Computed values

PBEsol ΔSCF on r2SCAN+rVV10 geometries run on amorphous Al2O3 with 7.2 OH per nm², C atom (in C2H5; bonded to 3 H and C) of reacted ZnEt2 (split into C2H5Zn (on O) and C2H5 (on Al)), coverage 0.45 per nm² (remark: not checked against measurements; one small patch, and a learned potential made the glass; the surface is metastable, as it has a lower form; other products may be lower) finished: core-level C 1s binding-energy shift (relative to C bonded to 3 H and C in gaseous ZnEt2) = -0.94 eV